tetragonal Zr6HfMg (space group P4/mmm, #123), Mg_Zr⁰ (next to 4 Hf and 8 Zr), 32-atom cell by r2SCAN-L => N(E) within ~0.4 eV of E_F 1.217 states/eV per atom
MgMn2F6 (space group R-3), (0001) surface, 15.2 Å film by HSE12 => net magnetic moment μ 1.11 Bohr magnetons per atom
Al (space group Immm) by HSE06 => N(E) within ~0.4 eV of E_F 0.376 states/eV per atom
YRh2NiB (space group P2/m), C substituting for B, 1 in 6 by r²SCAN => unit-cell parameter a 3.969 angstrom, length of lattice vector b 4.178 angstrom, length of lattice vector c 4.178 angstrom, average nearest-neighbor distance at the 6-coordinate dopant site 2.014 angstrom, per-atom volume change ΔV/V_0 -0.174 %
Ta3MoAs3P (space group Cm), neutral Ta vacancy (site 1 of 3), 24-atom cell, from the pure elements by r2SCAN+SOC (remark: doubtful: it includes the strain energy of another functional's geometry) => defect formation enthalpy ΔH_f 2.38 eV
CsAgTeS3 (space group P21/c), (001) surface, 12.2 Å film by PBEsol => surface energy 0.50 J/m²
trigonal NaKCsP (space group P-3m1, #164) by LDA => formation energy from the elements -0.42 eV per atom
tetragonal AlIn8 (100) surface (space group I4/mmm, #139), 20.3 Å film by HISS (remark: doubtful: it includes the strain energy of another functional's geometry) => surface energy 0.46 J/m²
cubic WTa6Ti (space group Pm-3, #200) by r²SCAN => N(E) within ~0.4 eV of E_F 0.912 states/eV per atom
Ge2Bi2Se5 (space group Cm) by HSE06 (remark: doubtful: it includes the strain energy of another functional's geometry) => formation energy from the elements -0.26 eV per atom
tetragonal Al4Cr2Zr (101) surface (space group I4/mmm, #139), 11.8 Å film by r2SCAN-L => N(E) within ~0.2 eV of E_F 0.662 states/eV per atom
tetragonal Pb2AgCa (space group P4/nmm, #129) by LDA => N(E) within ~0.4 eV of E_F 0.485 states/eV per atom
orthorhombic Cd6S5Se (space group Pmmm, #47), Cd_i⁰, 24-atom cell, from the pure elements by r²SCAN => defect formation enthalpy ΔH_f 2.58 eV
Mg2Si (space group Pnma), (001) surface, 8.0 Å film by PBEsol => surface energy 0.82 J/m²
wurtzite-stannite HgCu2SiS4, Ga_Cu, 1 in 8 by LDA => calculated energy separation between the highest filled and lowest empty states 0.000 eV
monoclinic U2Cs2O6BrCl (space group Pm, #6) by HISS => calculated energy gap 4.57 eV